BaRhTeO6 [P312], (11-20) surface, 10.5 Å film by WC -> ionization potential 5.62 eV
Mg2MnCl6, isolated sheet by r²SCAN -> ionization potential 6.96 eV
SrGe2As2 [R-3m], isolated sheet, 1 layer thick by HSE06 -> ionization potential 4.65 eV
SrSnS2 [Cm], (010) surface, 11.7 Å film by r²SCAN -> ionization potential 4.03 eV
Ba2MgB2S6 [C2/m], (100) surface, t_film = 14.9 Å by r²SCAN -> ionization potential 4.39 eV
ordered PbS0.75Se0.25 [P2_1/m], (100) surface, t_film = 7.9 Å by HSE06 -> ionization potential 4.95 eV
Ti2TeSe6 [C2/m], isolated sheet, 1 layer thick by HSE06+D3(BJ) -> ionization potential 5.68 eV
MgPbSnSe3 [P3m1], (11-20) surface, t_film = 8.3 Å by LDA -> ionization potential 4.88 eV
Ca2SnSe4 [Pbam], (010) surface, 17.5 Å film by r²SCAN+SOC -> ionization potential 5.36 eV
ordered ZrS0.5Se0.5Te [Pm], isolated sheet, 1 layer thick by r²SCAN+D3(BJ) -> ionization potential 5.00 eV
Ga3NPSb [P3m1], (11-20) surface, t_film = 3.7 Å by r²SCAN+SOC -> ionization potential 5.55 eV
CdCl2-type CdBr2, isolated sheet, thickness of 2 layers by rev-vdW-DF2 -> ionization potential 7.35 eV
RbPO3 [P2_1/c], (100) surface, t_film = 11.9 Å by HSE06 -> ionization potential 7.28 eV
orthorhombic perovskite YGaO3, (100) surface, t_film = 11.1 Å by r²SCAN -> ionization potential 6.49 eV
SrGeF6 [R-3m], (11-20) surface, t_film = 7.1 Å by BEEF-vdW -> ionization potential 9.82 eV
ordered Cd0.75Zn0.25S0.5Se0.5 [Amm2], (010) surface, t_film = 15.8 Å by HSE06 -> ionization potential 5.50 eV